Computed values

According to RPA+rSE@PBEsol//r2SCAN+rVV10, SiH4 adsorbed on unpassivated 4H-SiC(11-20) (0.93 intact molecules per nm²) (remark: not checked against measurements; at best metastable, as a reacted form is lower in r2SCAN+rVV10) has a binding energy to the surface (negative if bound) of -0.54 eV.

At the rev-vdW-DF2//r2SCAN+rVV10 level, ZnMe2 adsorbed on Si(100)-(2×1), with one H on each dimer atom (0.85 intact molecules per nm²) (remark: not checked against measurements; at best metastable, as a reacted form is lower in r2SCAN+rVV10) shows a binding energy to the surface (negative if bound) of -0.33 eV.

At the HSE06-D3//r2SCAN+rVV10 level, BH3/β-Si3N4(0001) with 6.0 NH2 and 6.0 NH per nm² (0.67 intact molecules per nm²) (remark: not checked against measurements; counts from the monomer, though the vapour can be largely dimers) shows a binding energy to the surface (negative if bound) of -1.83 eV.

At the rev-vdW-DF2 level, IrF6 adsorbed on Ir(111) (remark: this method missed its lab check) shows a ΔE_ads (negative for stable adsorption) of -2.34 eV and a formation energy (reference species: Ir(s), HF(g), H2(g)) of 3.65 eV.

At the HSE06-D3//r2SCAN+rVV10 level, the SiH2Cl2/Si0.5Ge0.5(100) adsorption system, clean p(2×2) substrate with buckled dimers (0.82 intact molecules per nm²) (remark: the same calculation in r2SCAN+rVV10 missed its lab check; one random arrangement of the alloy; at best metastable, as a reacted form is lower in r2SCAN+rVV10) shows a binding energy to the surface (negative if bound) of -0.62 eV.

According to rev-vdW-DF2//r2SCAN+rVV10, SiH2I2 adsorbed on Ge(100)-(2×1), with one Cl on each dimer atom (coverage 0.78 per nm², intact) (remark: not checked against measurements; at best metastable, as a reacted form is lower in r2SCAN+rVV10) has a binding energy to the surface (negative if bound) of -0.29 eV.

At the ωB97M-V//r2SCAN+rVV10 level, SiH4 adsorbed on GaN(0001), with three Cl for every four top Ga atoms (coverage 0.95 per nm², intact) (remark: not checked against measurements; the slab has an unscreened polarization field) shows a binding energy to the surface (negative if bound) of -0.19 eV.

At the CCSD(T)-corrected RPA+rSE//r2SCAN+rVV10 level, EtSH adsorbed on dried amorphous SiO2, with strained, exposed Si and 1.4 free OH per nm² (0.69 intact molecules per nm²) (remark: this method missed its lab check; one small patch, and a learned potential made the glass; the surface is metastable, as it has a lower form; at best metastable, as a reacted form is lower in r2SCAN+rVV10) shows a binding energy to the surface (negative if bound) of -0.88 eV.

At the HSE06-D3//r2SCAN+rVV10 level, Ta(NMe2)5 adsorbed on fluorinated monoclinic HfO2(001), with 7.6 bridging F per nm² (0.95 intact molecules per nm²) (remark: not checked against measurements; one of several forms of this termination; the surface is metastable, as it has a lower form) shows a binding energy to the surface (negative if bound) of -1.42 eV.

According to vdW-DF2, Hf(NEt2)4 adsorbed on bare Ru(0001) (0.63 intact molecules per nm²) (remark: the same calculation in r2SCAN+rVV10 missed its lab check) has a binding energy to the surface (negative if bound) of -0.78 eV.

According to r2SCAN+rVV10, HfCp(NMe2)3 adsorbed on bare AlN(10-10) (0.59 intact molecules per nm²) (remark: not checked against measurements; partly dissociated, with a bond stretched by over 18%; at best metastable, as a reacted form is lower in r2SCAN+rVV10) has a binding energy to the surface (negative if bound) of -4.24 eV.

According to RPBE-D3//r2SCAN+rVV10, atomic N adsorbed on hydroxylated β-Ga2O3(010), with 5.8 terminal OH and 5.8 bridging OH per nm² (surface coverage 0.73 /nm²) (remark: not checked against measurements; at best metastable, as a reacted form is lower in r2SCAN+rVV10; a bond of the surface opens) has a binding energy to the surface (negative if bound) of -1.40 eV and an adsorption energy E_ads, with ½ E(N2) as the adsorbate reference of 3.66 eV.

At the r2SCAN+rVV10 level, HF on unpassivated C54-TiSi2(001) (0.64 intact molecules per nm²) (remark: not checked against measurements; the thin slab distorts; the surface is metastable, as it has a lower form) shows a binding energy to the surface (negative if bound) of -0.73 eV.

According to vdW-DF2, N2O adsorption on TiN(111) carrying a complete O overlayer in the positions of the next N plane (1.08 intact molecules per nm²) (remark: not checked against measurements; an idealized termination; at best metastable, as a reacted form is lower in r2SCAN+rVV10) has a binding energy to the surface (negative if bound) of -0.19 eV.

According to rev-vdW-DF2, CH3OH/ScSi(010) (Sc/Si-terminated, axis convention c < a < b) (remark: this method missed its lab check; the program warned about an electronic state) has a ΔE_ads (negative for stable adsorption) of -0.95 eV and a formation energy E_f with respect to gaseous CH4, H2O and H2 of 0.22 eV.

At the RPBE-D3//r2SCAN+rVV10 level, H2O on the wurtzite ZnO (10-10) surface, bare (0.75 intact molecules per nm²) shows a binding energy to the surface (negative if bound) of -1.14 eV.

At the r2SCAN+rVV10//rev-vdW-DF2 level, Al(CH3)3 on the Al-terminated CuAl2(001) slab (θ phase, initial Cu adatom density 21.9 per nm²) (1.46 nm² surface supercell) (remark: the same calculation in rev-vdW-DF2 missed its lab check on clean surfaces; the surface itself rearranges; the layer rearranges into a lower form than its reference; an adsorbed state may be short-lived; the layer has a lower arrangement that the search missed; the layer is metastable) shows a ΔE_ads (negative for stable adsorption) of -2.33 eV and an adsorption energy difference from the bare surface (positive if weaker) of -1.19 eV.

At the RPBE-D3//r2SCAN+rVV10 level, Cl2 on the bare surface of amorphous InGaZnO4 (0.86 intact molecules per nm²) (remark: not checked against measurements; partly dissociated, with a bond stretched by over 18%; one small patch, and a learned potential made the glass; at best metastable, as a reacted form is lower in r2SCAN+rVV10) shows a binding energy to the surface (negative if bound) of -0.69 eV.

At the ωB97M-V//r2SCAN+rVV10 level, CoCp2 adsorbed on fluorinated α-Al2O3(0001), with 15.3 bridging F per nm² (0.73 intact molecules per nm²) (remark: not checked against measurements) shows a binding energy to the surface (negative if bound) of -0.45 eV.

According to ωB97M-V//r2SCAN+rVV10, HNEt2 adsorbed on bare anatase TiO2(101) (0.86 intact molecules per nm²) has a binding energy to the surface (negative if bound) of -1.58 eV.

According to rev-vdW-DF2, 1,3-cyclohexadiene adsorbed on bare Cu(111) (coverage 1.14 per nm², intact) (remark: the same calculation in r2SCAN+rVV10 missed its lab check) has a binding energy to the surface (negative if bound) of -0.69 eV.

According to r2SCAN+rVV10//rev-vdW-DF2, adsorbed IrI3 on the Si-terminated (011) facet of IrSi (axes chosen so that b < a < c) (remark: the same calculation in rev-vdW-DF2 missed its lab check) has a ΔE_ads (negative for stable adsorption) of -5.63 eV and a formation energy (reference species: Ir(s), HI(g), H2(g)) of -3.66 eV.

At the r2SCAN+rVV10//rev-vdW-DF2 level, CH3OH adsorbed on the Rh(211) surface (remark: the same calculation in rev-vdW-DF2 missed its lab check; the slab's lower magnetic state isn't used) shows a ΔE_ads (negative for stable adsorption) of -0.98 eV and a formation energy E_f with respect to gaseous CH4, H2O and H2 of 0.30 eV.

At the RPBE//rev-vdW-DF2 level, CH3CCH adsorbed on the Mo(321) surface (remark: the same calculation in rev-vdW-DF2 missed its lab check) shows a ΔE_ads (negative for stable adsorption) of -2.83 eV and a formation energy relative to CH4(g) and H2(g) of 2.14 eV.